First-principles data

lithium indium oxide (LiInO2) in P63/mmc, no. 194 / MACE-MPA-0 (machine-learned potential) (remark: without LO-TO splitting) / highest optical phonon frequency at Γ 835 cm-1